{"formula": "Rh₇VSe₃₆Cl₂₄", "sg": "P1, triclinic", "xc": "r²SCAN+rVV10", "bulk modulus [GPa]": 17}
{"formula": "LiNi₂Sn", "sg": "Fm-3m, cubic", "xc": "DFT (r2SCAN)", "bulk modulus [GPa]": 124}
{"formula": "TlTaS₃", "sg": "Pnma, orthorhombic", "xc": "DFT (r2SCAN)", "bulk modulus [GPa]": 34}
{"formula": "Fe₃GaSi₂", "sg": "P4/mmm, tetragonal", "xc": "DFT (r2SCAN)", "bulk modulus [GPa]": 249}
{"formula": "Y₄BeS₂", "sg": "Cmcm, orthorhombic", "xc": "DFT (r2SCAN)", "bulk modulus [GPa]": 76}
{"formula": "InZr₂S₄", "sg": "P2/m, monoclinic", "xc": "DFT (r2SCAN)", "bulk modulus [GPa]": 36}
{"formula": "In₂V₂O₇", "sg": "Fd-3m, cubic", "xc": "r²SCAN+U", "bulk modulus [GPa]": 216}
{"formula": "LaGaAl₃", "sg": "I4mm, tetragonal", "xc": "DFT (r2SCAN)", "bulk modulus [GPa]": 76}
{"formula": "Sr₃Ge₂O₇", "sg": "P-1, triclinic", "xc": "r²SCAN+rVV10", "bulk modulus [GPa]": 44}
{"formula": "MnPd₆Bi", "sg": "P4/mmm, tetragonal", "xc": "r²SCAN+rVV10", "bulk modulus [GPa]": 161}
{"formula": "BaCuScSe₃", "sg": "Cmcm, orthorhombic", "xc": "r²SCAN+rVV10", "bulk modulus [GPa]": 58}
{"formula": "Ta₂SiAs₃", "sg": "P-4m2, tetragonal", "xc": "DFT (r2SCAN)", "bulk modulus [GPa]": 157}
{"formula": "Ti₅N₂", "sg": "C2/c, monoclinic", "xc": "DFT (r2SCAN)", "bulk modulus [GPa]": 183}
{"formula": "V₃MoC", "sg": "C2/m, monoclinic", "xc": "DFT-PBEsol", "bulk modulus [GPa]": 239}
{"formula": "Hf₁₅CdSi₁₆", "sg": "Cm, monoclinic", "xc": "DFT (r2SCAN)", "bulk modulus [GPa]": 152}
{"formula": "zinc-blende common salt", "xc": "DFT (r2SCAN)", "bulk modulus [GPa]": 19, "measured": "NaCl (phase not stated): bulk modulus = 25.2 GPa (295 K, cubic, from single-crystal elastic constants)"}
{"formula": "Zr₆C₅O", "sg": "C2/m, monoclinic", "xc": "DFT (r2SCAN)", "bulk modulus [GPa]": 228}
{"formula": "Rh2AuSn4", "sg": "C2/m", "xc": "DFT (r2SCAN)", "bulk modulus [GPa]": 107}
{"formula": "Ca₄ZrN₄", "sg": "P-1, triclinic", "xc": "DFT (r2SCAN)", "bulk modulus [GPa]": 93}
{"formula": "PdCu₂", "sg": "P-3m1, trigonal", "xc": "DFT (r2SCAN)", "bulk modulus [GPa]": 170}
{"formula": "Nd2Si2O7", "sg": "Fd-3m", "xc": "DFT (r2SCAN)", "bulk modulus [GPa]": 228}
{"formula": "W₂₃Rh₄₈Si", "sg": "Pm, monoclinic", "xc": "DFT (r2SCAN)", "bulk modulus [GPa]": 308}
{"formula": "AuSn₇Ge₁₆O₄₈", "sg": "C2, monoclinic", "xc": "DFT (r2SCAN)", "bulk modulus [GPa]": 77}
{"formula": "Hf₂AlSi₂", "sg": "Immm, orthorhombic", "xc": "r²SCAN+rVV10", "bulk modulus [GPa]": 151}
{"formula": "chalcopyrite cadmium germanium diarsenide", "sg": "I-42d, tetragonal", "xc": "DFT (r2SCAN)", "bulk modulus [GPa]": 61, "measured": "bulk modulus = 70 GPa"}
{"formula": "LiGeTe₂", "sg": "P-1, triclinic", "xc": "r²SCAN+rVV10", "bulk modulus [GPa]": 22}
{"formula": "Cu3Se2", "sg": "P-421m", "xc": "DFT (r2SCAN)", "bulk modulus [GPa]": 83}
{"formula": "ScTiP", "sg": "P4/nmm, tetragonal", "xc": "DFT (r2SCAN)", "bulk modulus [GPa]": 126}
{"formula": "Y₇InCr₈Te₈O₄₈", "sg": "P-1, triclinic", "xc": "r²SCAN+U", "bulk modulus [GPa]": 163}
{"formula": "ThNbN₃", "sg": "Cmcm, orthorhombic", "xc": "DFT (r2SCAN)", "bulk modulus [GPa]": 175}
{"formula": "η-trimanganese dinitride", "xc": "DFT (r2SCAN)", "bulk modulus [GPa]": 138}
{"formula": "Ta3Ru4Cu", "sg": "Im-3m", "xc": "DFT (r2SCAN)", "bulk modulus [GPa]": 266}